Simulation summary

We ran PBE+D3(BJ) on an ultrathin sheet of HfSSe (P3̄m1, No. 164) (1-layer-thick film) and found that its mean nearest-neighbour (NN) spacing is 2.588 Å, its thickness between the outermost atoms is 3.035 Å and its cell parameter a is 3.676 Å.
We ran DFT (PBEsol) on the (0 0 1) surface of orthorhombic NiGe (t_film = 11.5 Å) and found that its mean nearest-neighbour (NN) spacing is 2.331 Å, its geometric slab thickness excluding atomic radii is 10.28 Å and its separation of the closest pair of atoms is 2.316 Å.